Simulation summary

aminated (001)-oriented monoclinic HfO2 with surface densities of 3.8 nm⁻² for bridging NH2 and 3.8 nm⁻² for bridging OH, surface N atom (bonded to 2 H, and to O of the adsorbate; donating an H bond to O; 2.0 Å above the adsorbate-free surface's top heavy atom) beside reacted O3 (split into HO2 (with H from the slab, on Hf) and H2NO (with NH2 from the slab, with no bond to the surface)), coverage 0.95 per nm² by PBEsol ΔSCF on r2SCAN+rVV10 geometries (remark: its lab check passed, but had no case like this; the surface is metastable, as it has a lower form; other products may be lower; less sure, as electrons probably drifted into a level that the hole pulls down) → N 1s binding energy (referenced to the vacuum level of the adsorbate-free surface, calibrated to one measured line) 406.67 eV
bare β-Si3N4(0001), N atom (bonded to 2 C and Ti, and to Si of the surface; one of 3 alike) of intact adsorbed Ti(NMe2)4, coverage 0.67 per nm² by PBEsol ΔSCF on r2SCAN+rVV10 geometries (remark: its lab check passed, but had no case like this; the surface is metastable, as it has a lower form; at best metastable, as a reacted form is lower) → N 1s binding energy (referenced to the vacuum level of the adsorbate-free surface, calibrated to one measured line) 405.40 eV, N 1s binding energy shift relative to the substrate peak 2.59 eV